Computed values

At the r2SCAN molecular dynamics level, the recoil ejection of Cu from the surface of pristine copper (100) surface (8.799 eV recoil of the topmost Cu atom (8 Cu-Cu bonds to the surface) at 50° to the outward normal, random open azimuth, 1.01 nm² supercell, 0 K, one trajectory) (remark: may be off, as the trajectory didn't conserve energy well) shows a force pulling the Cu back (at 15.43 fs) of 0.45 eV/Å, a force pulling the Cu back (at 32.56 fs) of -0.35 eV/Å, a force pulling the Cu back (at 46.33 fs) of 0.73 eV/Å, a force pulling the Cu back (at 62.44 fs) of 1.31 eV/Å, a force pulling the Cu back (at 81.45 fs) of 1.53 eV/Å and a force pulling the Cu back (at 101.61 fs) of 1.42 eV/Å.